With HSE, we obtain for the (110) surface of Ca2PdO4 [Pbam] (ending in Ca over O and O, from the bulk band edges) an electron affinity of 2.09 eV.

With HSE, we obtain for the (010) surface of BaMnFeF7 [P21/c] (ending in F over F, from the bulk band edges) an electron affinity of 4.12 eV.

Calculations on AlO₈RuSr₄ (0 1 0) [No. 65] (outermost layer 2 O, subsurface 2 Sr, from the bulk band edges) with HSE yield an electron affinity of 1.96 eV.

With HSE, we obtain for CuEuFTe (1 0 0) [No. 129] (outermost layer CuEuFTe, subsurface CuEuFTe, from the bulk band edges) an electron affinity of 1.67 eV.

With HSE, we obtain for C₇H₁₂Li₂O₁₁S (1 0 0) [No. 2] (outermost layer a half layer of H, subsurface a half layer of H₄O₄, H, HO, 2 C, a half layer of H and O, from the bulk band edges) an electron affinity of 2.55 eV.

Calculations on melilite-type Be₂GeO₇Pr₂ (2 0 1) (outermost layer 2 O, subsurface O, from the bulk band edges) with r²SCAN (remark: 4f levels left out) yield an electron affinity of 1.31 eV.

Calculations on apatite-type Ba₂FLa₃O₁₂Si₃ (112̄1) (outermost layer F (out of LaOF), subsurface a half layer of Ba₂La₄, O, O, 2 O, O, LaO (out of LaOF) and SiO₂, from the bulk band edges) with r²SCAN yield an electron affinity of -0.03 eV.

Calculations on EuMo₂O₈Tl (1 0 1) [No. 126] (outermost layer a half layer of Tl, subsurface O, from the bulk band edges) with HSE yield an electron affinity of 5.56 eV.

Calculations on Al₄MnSe₈Zn (1 0 0) [No. 81] (outermost layer 2 Se (out of 3 Se), subsurface MnAl₂, from the bulk band edges) with HSE yield an electron affinity of 4.06 eV.

Calculations on the (010) surface of Ag2ZnFeF7 [Imma] (ending in half a plane of F over half a plane of AgZn, half a plane of F and 2 F, from the bulk band edges) with HSE yield an electron affinity of 4.40 eV.

With r²SCAN, we obtain for the (103) surface of Na3Ca2BiO6 [Fddd] (ending in O over Na3Ca2BiO4, from the bulk band edges) an electron affinity of 2.93 eV.

Calculations on the (100) surface of cubic CaTiO3 [Pm-3m] (ending in TiO2 over CaO, from the bulk band edges) with r²SCAN yield an electron affinity of 3.56 eV.

With r²SCAN, we obtain for BaO₆TiU (0 0 1) [No. 14] (outermost layer O, subsurface TiO, from the bulk band edges) an electron affinity of 4.02 eV.

With HSE, we obtain for Se₄SnY₂ (2 0 1̄) [No. 12] (outermost layer Se, subsurface Y, from the bulk band edges) an electron affinity of 3.60 eV.

Calculations on CuEr₃S₇Si (101̄0) [No. 173] (outermost layer S, subsurface S and Er, from the bulk band edges) with HSE (remark: 4f levels left out) yield an electron affinity of 3.49 eV.

Calculations on the (001) surface of Sr3Fe2WO9 [C2/m] (ending in half a plane of Fe2O2 over O, from the bulk band edges) with HSE yield an electron affinity of 2.95 eV.

Calculations on AlGaN₂ (112̄0) [No. 156] (outermost layer AlGaN2, subsurface AlGaN2, from the bulk band edges) with HSE yield an electron affinity of 2.30 eV.

With r²SCAN, we obtain for Ca₂NiO₆Pt (2 0 1̄) [No. 12] (outermost layer a half layer of Ni, subsurface 2 O, from the bulk band edges) an electron affinity of 4.49 eV.

Calculations on the (110) surface of Zn4P6N12Te [I-43m] (ending in half a plane of P over 2 N, from the bulk band edges) with HSE yield an electron affinity of 1.74 eV.

With HSE, we obtain for CuDyEuS₃ (1 0 0) [No. 62] (outermost layer S, subsurface Dy and S, from the bulk band edges) (remark: 4f levels left out) an electron affinity of 3.82 eV.

With r2SCAN+rVV10, we obtain for AsKMn (0 0 1) [No. 129] (outermost layer K, subsurface As, from the bulk band edges) (remark: The ionisation energy lies outside the usual range, so it may be wrong) an electron affinity of 0.31 eV.

Calculations on MnNa₅O₄ (1 0 0) [No. 31] (outermost layer NaMnO₂, subsurface Na, from the bulk band edges) with HSE yield an electron affinity of 1.46 eV.

With r²SCAN, we obtain for the (11-1) surface of Cu2CdSiTeS3 [Cm] (ending in half a plane of Cd over S, from the bulk band edges) an electron affinity of 4.07 eV.

Calculations on a (0001) slab of sodium indate (NaInO₂) [No. 166] (outermost layer a half layer of Na, subsurface O, from the bulk band edges) with HSE yield an electron affinity of -0.35 eV.

With HSE, we obtain for CdGaSSb (011̄8) [No. 160] (outermost layer GaSb, subsurface CdS, from the bulk band edges) an electron affinity of 4.08 eV.

Calculations on AgGeLa₃S₇ (101̄0) [No. 173] (outermost layer a half layer of Ag, subsurface S, from the bulk band edges) with r²SCAN yield an electron affinity of 2.81 eV.

Calculations on double perovskite AlCa₂O₆Ta (0 1 0) (outermost layer a half layer of O, subsurface a half layer of O, Ca, O, AlTa, O, Ca and 2 O, from the bulk band edges) with HSE yield an electron affinity of 2.68 eV.

With HSE, we obtain for CrGe₂S₁₄Y₆ (0 0 1) [No. 1] (outermost layer S, subsurface S, Y, GeS, S, Y, YS, 2 S and Cr, from the bulk band edges) an electron affinity of 3.59 eV.

Calculations on BaCoO₇P₂ (0 1 0) [No. 2] (outermost layer O, subsurface O and O, from the bulk band edges) with r2SCAN+U yield an electron affinity of 3.10 eV.

Calculations on Ir₂S₅Sn (0 0 1) [No. 10] (outermost layer S, subsurface Sn, from the bulk band edges) with r2SCAN+rVV10 yield an electron affinity of 5.17 eV.

With HSE, we obtain for a (0 1 0) slab of andalusite (Al₂O₅Si) (outermost layer AlO₂ (out of AlO₄), subsurface a half layer of Si, 2 O (out of AlO₄) and O, from the bulk band edges) an electron affinity of 1.39 eV.

With HSE, we obtain for quadruple perovskite CaCu₃Mn₄O₁₂ (3 1 0) [No. 204] (outermost layer 2 Cu (out of Cu₂Mn₂), subsurface 3 O, from the bulk band edges) an electron affinity of 4.62 eV.